Computed values

MnCrP8 [C2] / DFT (PBEsol) / average distance from the Mn site to its 6 nearest neighbors: 2.279 Å